Crystal  Symmetry  Case  Functional  Remark  Result
Si2Cl6 adsorbed on an amorphous HfO2 surface carrying 6.7 F per nm²  -  coverage 0.84 per nm², intact  r2SCAN+rVV10  one small patch, and a learned potential made the glass; the surface is metastable, as it has a lower form; at best metastable, as a reacted form is lower in r2SCAN+rVV10  deformation energy of the surface 0.14 eV; deformation energy of the adsorbate 0.15 eV; interaction energy of the deformed adsorbate and surface -1.38 eV; nonlocal dispersion term of the adsorption energy -0.63 eV
gas-phase dissociative ionization e⁻ + WO2(NEt2)2 → WO(NEt2)2 + O⁺ + 2 e⁻  -  -  r2SCAN-D4//ωB97X-D3(BJ)  not checked against measurements  thermochemical threshold energy at 0 K 21.16 eV
CuCl(110)  -  ligand transfer Cl* + Ga(CH3)3 → CH3* + GaCl(CH3)2, which hands CH3 to a top Cu atom (originally bonded to 3 Cl), 1.60 nm² cell  r2SCAN+rVV10  the whole slab distorted, so it may not be the real surface  zero-point correction to the adsorption energy before reaction 0 eV
alpha-Al2O3  R-3c  Hf on Al's site next to a vacancy of O, charge -2, spin 1/2, about C1 symmetry, nucleus: Al with 5 O at 1.85 to 2.13 Å, 2.59 Å from the atom with the most spin  PBEsol on HSE06 geometries  the isotropic part lacks core polarization  isotropic ²⁷Al hyperfine coupling a 71.6 MHz; axial ²⁷Al hyperfine coupling b (A∥ = a + 2b) 5.87 MHz
monoclinic zirconia  -  Sc incorporated on the Zr sublattice next to Sc incorporated on the Zr sublattice (Sc_Zr–Sc_Zr), in its lowest form at each charge  r²SCAN  the pair may not be bound; its two charges lie on unlike sites or axes; not checked against measurements  transition level above valence band (0/-2) 0.49 eV; pressure coefficient of the transition level's height above the valence band (0/-2) 8 meV/GPa; pressure coefficient of the transition level's depth below the conduction band (0/-2) -8 meV/GPa
argutite (germanium dioxide)  -  Co incorporated on the Ge sublattice (Co_Ge), charge 0, spin 1/2, about D2h symmetry, nucleus: O with 1 Co at 1.87 Å and 2 Ge at 1.89 Å, 1.87 Å from the atom with the most spin, mean of 2 alike  HSE06  -  isotropic ¹⁷O hyperfine coupling a -1.89 MHz; axial ¹⁷O hyperfine coupling b (A∥ = a + 2b) -10.7 MHz; quadrupole coupling eQVzz/h of ¹⁷O 8.19 MHz; field-gradient asymmetry η 0.45; net spin on the atom (in its Voronoi cell) 0.023 electrons; net p spin on the atom (in its PAW sphere) 0.018 electrons
polar orthorhombic (Pca21) Hf0.5Zr0.5O2 with Gd on 12.5% of the cation sites and compensating vacancies on 3.12% of the O sites  -  (001) film at -2% biaxial strain, one quasi-random Hf14Zr14Gd4O62 cell, lowest unconstrained path found for polarization reversal in 32 formula units  r²SCAN  not checked against measurements  switching barrier 54.8 meV per formula unit
gas-phase silylation reaction NbBr5 + Si2Cl6 → Nb(SiCl3)Br4 + SiBrCl3  -  -  ωB97X-D3(BJ)  an atom bridges the metal and another atom in the product  reaction entropy at 298 K and 1 bar 5.5 J/(mol K); zero-point contribution to the reaction enthalpy 0.6 kJ/mol
N migration at Mo(111) (toward the bulk)  -  the most weakly bound atom of an adsorbed layer of 5.8 N atoms/nm² (3 per cell), with the others left on the surface, from its most stable site up to 2.15 Å deep to that 2.15 to 4.3 Å deep  BEEF-vdW on rescaled rev-vdW-DF2 geometries  not checked against measurements  overall barrier (without zero-point energy) 1.49 eV
a-InGaZnO4 (cooling rate 3 K/ps)  -  O atom (bonded to 3 In and 1 Ga; 3.27 Å from the defect) at an O vacancy with one H 2.3 Å away (charge -1; as H on metal; the missing O was bonded to 2 In and 1 Ga; the metals nearest to the vacant site are Ga at 1.4 Å, In at 1.8 Å, In at 2.2 Å, Ga at 3.3 Å and Zn at 3.5 Å)  r²SCAN  such values missed their lab check; a learned potential made the glass; metals trap two of the electrons, and in HSE06 such forms are almost never as stable as charge +1  quadrupole coupling C_Q of ¹⁷O 3.77 MHz; field-gradient asymmetry η 0.39
added carbon atom in amorphous W64B20N16  -  mean over cells, without zero-point energy  PBEsol on rescaled r2SCAN geometries  not checked against measurements; a cell of the glass isn't fully settled; the settled glass's own saddles weren't calculated, which makes the barrier unsure; an unconverged hop may be higher; for H in metallic glasses such barriers are mostly above the measured ones; a learned potential made the glass  activation energy of permeation (per atom, from diamond) 2.31 eV
isolated Zn adatom on Mg(0001)  -  -  r2SCAN+rVV10  this method missed its lab check on metal adatoms  adsorption energy from the free atom (negative if bound) -0.616 eV
4H-silicon carbide  -  Sc incorporated on the C sublattice (Sc_C), 4H polytype, hexagonal (h) C site, charge +3, 2 unpaired electrons, Sc relaxed off the site, like an interstitial beside a vacancy, no free-carrier scattering, 1e20 defects/cm³  HSE06 (partly with r2SCAN force constants) + T-matrix and Boltzmann transport  the same calculation in r2SCAN missed its lab check on dopants that give free carriers; the defect's scattering is probably a little low; leaves out scattering by the defect's spin or reorientation; from a small supercell, whose images affect the defect strongly  lattice thermal conductivity at 300 K (perpendicular to c) 153 W/(m K); lattice thermal conductivity at 300 K (along c) 139 W/(m K)
Ta substituting for Ru at the Σ3 (111)[1-10] symmetric tilt grain boundary in CsCl-type RuAl  -  6.49 solute atoms per nm²  LAK + Landauer transport  the same calculation in r2SCAN missed its lab check on pure metals' clean boundaries; may not be converged  specific resistance added to the clean boundary's 2.76 fΩ m²; specific resistance 4.29 fΩ m²; mean electron reflection probability 85.6 %; Landauer conductance per area 0.1997 ×10¹⁵ S/m²
ferroelectric lithium niobate  -  K incorporated on the Li sublattice (K_Li)  DD-RSH-CAM  a less sure level; the carriers may be the host's own; a charge may not be stable  transition level above valence band (+4/0) 2.09 eV; transition level below conduction band (+4/0) 4.10 eV
O vacancy near the amorphous La2O3/amorphous SiO2 interface  -  1.6 Å into the amorphous SiO2 from interface 1  r²SCAN  one site in one model; the defect moves or rebonds away from this site; the same calculation in HSE06 missed its lab check  transition level above valence band of amorphous La2O3 (+2/0) 1.88 eV
fluorinated MgO(111), with 13.1 bridging F per nm²  -  recoil ejection of Mg from the surface, kick along the outward normal to the Mg atom, which has 3 Mg-O and 3 Mg-F bonds to the surface and lies 0.96 Å below the highest atom, 0.91 nm² cell at 0 K, one trajectory after a recoil of 16.58 eV  r2SCAN molecular dynamics  -  kinetic energy of the Mg along the normal (at 4.75 fs) 15.46 eV; kinetic energy of the Mg along the normal (at 9.74 fs) 14.07 eV; kinetic energy of the Mg along the normal (at 14.03 fs) 13.53 eV; kinetic energy of the Mg along the normal (at 19.34 fs) 12.14 eV; kinetic energy of the Mg along the normal (at 24.07 fs) 10.16 eV; kinetic energy of the Mg along the normal (at 30.46 fs) 7.51 eV
reaction Ru(C2H5)Cp(CO)2* → Ru(C2H5)Cp(CO)* + CO* on Ru(10-15) precovered with 11.8 H per nm²  -  1.69 nm² cell  harmonic transition-state theory on r2SCAN+rVV10//rev-vdW-DF2  the same calculation in rev-vdW-DF2 missed its lab check on clean surfaces' barriers; the saddle has no imaginary mode on a rigid slab; may be too fast, as any rise to the separated fragments isn't counted  log10 of the forward rate constant in s⁻¹ (200 °C) 10.7; log10 of the forward rate constant in s⁻¹ (300 °C) 11.1; log10 of the forward rate constant in s⁻¹ (400 °C) 11.3; log10 of the reaction probability per collision from the gas (300 °C, if the layer doesn't block it) 0.0
cleavage of CHNH* into CNH* and H* on the Al/Cu-terminated (101) surface of θ-phase CuAl2  -  -  r2SCAN+rVV10//rev-vdW-DF2  the same calculation in rev-vdW-DF2 missed its lab check  activation barrier from the adsorbed reactant 1.64 eV
amorphous SiO_x (x = 1.5) in a supercell of composition Si44O66  -  one NH3 molecule, at one cell's bottleneck, in a ring of 10 Si and 4 O atoms, centred 1.7 Å from the nearest atom of the undisturbed glass, closest contact H to O 1.98 Å  transition-state theory on r2SCAN+rVV10  not checked against measurements; the glass is a bond-switching model; may hold only below about 10^3 Pa; for the intact gas, which may also react with the glass; a lower path may be missing; uncertain by an order of magnitude or more; a real film may be far more permeable  log10 of the permeability in mol/(m s Pa) (that cell's, dilute gas, 25 °C) -27.5
complex of one oxygen vacancy and 2 hydrogen atoms near the interface of orthorhombic-phase Hf0.5Zr0.5O2(100) on amorphous Al2O3  -  0.0 Å into the amorphous Al2O3 from interface 1  HISS  one site in one model; a lower structure may be missing; not checked against measurements  binding energy (positive if bound) relative to 2 free H atoms (charge +2 before and after) 5.01 eV
a-In-Ga-O (cation ratio In:Ga = 1:2)  -  Ga atom (bonded to 5 O; 3.84 Å from the defect) at an O vacancy holding one H (charge +1; as H on metal; the missing O was bonded to 1 In and 3 Ga; nearest metals Ga at 1.9 Å, Ga at 1.9 Å, Ga at 2.2 Å, In at 2.3 Å and Ga at 3.4 Å)  r²SCAN  not checked against measurements; a learned potential made the glass; without the cell's charged background, about 0.2 eV higher per unit of positive charge; with the core hole its sign may differ  initial-state Ga 1s binding-energy shift (relative to its element's mean in the defect-free film) -0.23 eV; initial-state Ga 1s binding-energy shift (relative to the same atom without the defect) 0.14 eV
the aqueous oxidation of the Si-Si bond of SiH2(OH)-SiF3 (a cluster model of silicon) by HO2⁻  -  3 further explicit waters, etchant at 1 mol/L, an alternative to the lowest path found, multistep oxidation  PBE0-D3(BJ)/SMD//B3LYP-D4  this method missed its lab check  Gibbs energy barrier at 25 °C (largest rise from the reactants or any minimum reached first) 58.5 kJ/mol
Ge3≡Ge• dangling bond near the GeO2/Ge(001) interface  -  1.5 Å into the Ge from interface 2, total charge 0, reaction: Ge-H + H2O → Ge-OH + H2  HISS + transition-state theory with a kT/h prefactor  one path at one site in one model; the products have a lower arrangement; not checked against measurements  log10 of the zero-point-corrected reverse rate per second (at 125 °C) -9.0; log10 of the zero-point-corrected reverse rate per second (at 400 °C) 0.2